Crystal  Space group  Theory  Total magnetic moment per atom [μB per atom]
HfNb3Ru4  Pmmm  r2SCAN meta-GGA  0.17